| Crystal | Symmetry | Case | Functional | Remark | Result | observed |
|---|---|---|---|---|---|---|
| LiNdCl4 | No. 88 | - | r2SCAN+rVV10 (on a learned potential's structures, which DFT didn't relax again where its forces were small, with any size correction from that potential's own relaxations) | - | migration barrier for Cl by vacancies along the easiest path 0.41 eV | - |
| TcSi | No. 221 | As as a dilute alloying solute | r2SCAN | - | heat of solution of As 0.15 eV; heat of solution of As at saturation 0.52 eV; change of volume by one atom of As 2.8 Å³; excess of the heat at saturation over that from the element 0.37 eV | - |
| Zr4O2N3 | No. 164 | - | r2SCAN | - | volume 12.9 Å³/atom | - |
| Y5Ta2N5 | I4/mmm | - | r2SCAN | - | energy of formation -1.58 eV/atom | - |
| Na2SO3 | No. 147 | - | r2SCAN | - | density 2.69 g/cm³; energy above competing phases 69 meV/atom; cohesive energy 4.08 eV/atom | density = 2.633 g/cm³, cohesive energy = 2364 kJ/mol (enthalpy of atomisation at 298 K) |
| Hf3C2As2 | No. 164 | - | r2SCAN | - | net moment 0.00 μB/atom | - |
| (1 1 0) Pb4LaTe5 surface | No. 139 | - | r2SCAN | - | work function 3.11 eV | - |
| NiBe3 | No. 221 | - | r2SCAN | - | shear modulus 74 GPa; Young's modulus 191 GPa | - |
| Zn3Al2Sn3As8 | No. 217 | - | HSE06 | - | calculated least direct gap 0.92 eV | - |
| Li2PbZnS4 | I-4 | - | r2SCAN+rVV10 | - | net moment 0.00 μB/atom | - |
| HfSnO3 | No. 14 | - | r2SCAN | - | volume 14.1 Å³/atom | - |
| ordered Ge0.875Si0.125O2 | No. 69 | - | DD-r2SCANH with spin-orbit coupling | - | calculated band gap 5.39 eV | - |
| Cu16Al16Si4O41 | No. 8 | - | r2SCAN+U+rVV10 | - | density 4.55 g/cm³; energy above competing phases 51 meV/atom; states at Fermi level 0.10 per eV per atom | - |
| (01-11) NaTi2O3 surface | No. 164 | - | r2SCAN | - | surface energy 1.08 J/m2 | - |
| Cd14GeTe16 | Pmm2 | (010) surface | r2SCAN+rVV10 | perhaps lowered by a distortion | surface energy 0.41 J/m2 | - |
| ordered K0.5Na0.5GaTi2O6 | No. 11 | - | r2SCAN+rVV10 | - | calculated band gap 3.55 eV | - |
| ilmenite-type ZnSiO3 | R-3 | F on O's site | a hydrogen-like model (on r2SCAN's band mass) | a hydrogen-like estimate | F's donor level below the conduction-band bottom, by HSE06 0.03 eV; defect's deepest level by HSE06, from the nearer band edge 0.03 eV | - |
| AgAl5S8 | F-43m | - | r2SCAN | - | bulk modulus 92 GPa | - |
| BaO | No. 216 | barium-site cesium | the study of a defect (r2SCAN, against HSE06's band edges, with one trapped carrier's self-interaction removed) | - | defect's formation energy in mid-gap, under the growth that favours it 0.41 eV | - |
| La2Pd3Ga7 | P-6m2 | - | r2SCAN | - | energy of formation -0.70 eV/atom | - |
| ZnBeO2 | No. 33 | - | DD-RSH-CAM with spin-orbit coupling | - | calculated band gap 6.51 eV | - |
| (1 0 3) CdGa2SnAs4 surface | No. 121 | - | r2SCAN+rVV10 | - | semilocal electron affinity 4.38 eV; semilocal ionisation energy 4.80 eV | - |
| Bi8Ga14ZrRuO36 | No. 3 | - | r2SCANh | - | calculated band gap 1.74 eV | - |
| Sc3TaMo4O20 | No. 2 | - | r2SCAN+U | - | shear modulus 26 GPa; Young's modulus 62 GPa | - |